First-principles data

In2Mg4N in No. 141, neutral missing N atom (VN), 28-atom simulation cell; optB88-vdW; DOS within ~0.4 eV of EF: 0.262 states/eV per atom
FeRuCrGe in No. 160, Si substitutional on Ge (SiGe), sublattice concentration 1/8; DFT-r2SCAN (remark: doubtful); total spin moment per cell: 0.009 μB; highest spin magnetic moment among all atomic sites: 2.363 μB
SnZnYb, (11-20) slab, approximately 9 Å thick, with In on the outermost Sn sites; DFT-PBEsol; mean nearest-neighbor separation: 2.809 Å; out-of-plane distance between the outermost atoms: 7.374 Å; separation between a replacement atom and the closest atom in the rest of the thin film: 2.728 Å
BiMgRbCl6 in No. 149, neutral H interstitial defect (H_i), 27-site supercell, all Δμ = 0 relative to the elemental phases; DFT (LDA) (remark: doubtful: it includes the strain energy of another functional's geometry); defect formation enthalpy ΔHf: 1.39 eV
ScRhAu2 in I-4m2, Pd substituting for Au (site 2 of 2), 1 in 16; vdW-DF3-opt2; DOS within ~0.4 eV of EF: 0.523 states/eV per atom
Ni2AgSn, (100) film, about 9 Å thick ({0001} on the underlying hexagonal axes), with Bi for the outermost Sn; vdW-DF2; work function Φ: 4.54 eV
Ni2CoIr3La18 in No. 2; DFT-HSE06 (remark: doubtful: it includes the strain energy of another functional's geometry); La6IrCo–La6IrNi mixing energy (R-3 endmembers as reference): -0.630 meV/atom
Al5Cu4Rh in No. 83, (110)-oriented surface, 18.6 Å thick film; vdW-DF-C09; work function Φ: 4.08 eV
L12 SnPt3 in No. 221, Cu substitutional on Sn (CuSn), sublattice concentration 1/8; DFT-r2SCAN; energy of substitution: 1.17 eV
Ru2SrSiP in No. 107, Mn substitutional on Ru (MnRu), sublattice concentration 1/10; DFT-PBEsol; DOS within ~0.4 eV of EF: 0.494 states/eV per atom; spin polarization near the Fermi level: -10.51 %; total spin moment per cell: 1.397 μB; highest spin magnetic moment among all atomic sites: 1.419 μB
CaCs2I4 in No. 139, (100)-oriented surface, 12.1 Å thick film; DFT-HSE06; surface energy σ: 0.09 J m-2
Ga2Pt2ScSr in No. 164, (10-10)-oriented surface, 11.4 Å thick film; N12; DOS within ~0.2 eV of EF: 0.687 states/eV per atom
Heusler FeCo2Si, Ag substitutional on Fe (AgFe), sublattice concentration 1/8; HISS; DOS within ~0.4 eV of EF: 0.205 states/eV per atom; spin polarization near the Fermi level: 4.90 %; total spin moment per cell: 42.75 μB; highest spin magnetic moment among all atomic sites: 3.328 μB
BiSc5Se4 in No. 71; SevenNet-0 (machine-learned potential); G_Hill: 21.95 GPa; E_VRH: 59.99 GPa; Poisson's ratio (Voigt–Reuss–Hill average): 0.367; vL (polycrystal): 4.306 km s⁻¹; transverse sound velocity vt of the polycrystalline aggregate: 1.975 km s⁻¹; Debye temperature (elastic): 236.0 K
Sn2Ir2Mg in No. 164, (10-10)-oriented surface, 11.6 Å thick film; DFT-PBEsol; surface energy σ: 1.64 J m-2
Mg3Cd3La8Ge2 in I4/mmm; DFT-PBEsol; calculated energy band gap: 0.00 eV
TiMo2TaS8 in P-6m2, Se substituting for S (site 1 of 4), 4.17% Se; rVV10; DOS within ~0.4 eV of EF: 0.335 states/eV per atom
Zn2Rh2Y in No. 127; MACE-MPA-0 (machine-learned potential); minimum optical phonon frequency ω_min at the Γ point (imaginary modes negative): 15.54 1/cm
Pt6Mg2B in No. 123, neutral Pt antisite on the Mg site (PtMg), 36-atom simulation cell; DFT-r2SCAN; mean outward displacement of first-shell atoms from the defect site: 0.009 Å; maximum host-atom displacement Δr_max: 0.065 Å
La3O4At in No. 123; DFT-HSE06; calculated largest gap near EF: 3.891 eV; calculated energy gap between occupied and unoccupied states: 3.891 eV
Ga2Cu2LaMg in No. 164, (10-10)-oriented surface, 11.0 Å thick film; SG4 (remark: doubtful: it includes the strain energy of another functional's geometry); surface energy σ: 1.51 J m-2
MnB2TiO6 in No. 148, neutral Ti antisite on the Mn site (TiMn), 40-atom simulation cell; DFT-r2SCAN; mean outward displacement of first-shell atoms from the defect site: -0.094 Å; maximum host-atom displacement Δr_max: 0.101 Å
CdPb4Se3Te2 in No. 12; DFT-HSE06; mean atomic volume: 29.9 Å3/atom
TiPd2Zn in I4/mmm, Zr substituting for Ti, 1 in 8; r2SCAN+rVV10; energy of substitution: -0.11 eV
ordered Sn0.5Ge0.25Si0.25 in No. 122; DFT-HSE06; calculated energy band gap: 0.60 eV
B2 GaCo; DFT-PBEsol; DOS within ~0.4 eV of EF: 0.625 states/eV per atom
K5HBr4 in No. 139, (110)-oriented surface, 13.0 Å thick film; optB88-vdW; E_vac − E_CBM: 0.89 eV
Bi2CdK4 in No. 166, (11-20)-oriented surface, 6.1 Å thick film; DFT-PBEsol; E_vac − E_VBM: 2.66 eV
Nb4AlC2P in P-6m2, (11-20) surface, 7.9 Å film; BEEF-vdW; calculated energy band gap: 0.00 eV
Ru8SiGe7 in R3; DFT-r2SCAN; formation energy from the elements: -0.31 eV per atom
ReK3H6 in No. 225, (110)-oriented surface, 6.0 Å thick film; PBEsol+SOC; highest spin magnetic moment among all atomic sites: 1.212 μB; maximum absolute site-resolved orbital moment m_orb: 0.130 μB
SnInAu in No. 216, (110)-oriented surface, 9.3 Å thick film; SCAN+rVV10; DOS within ~0.2 eV of EF: 0.285 states/eV per atom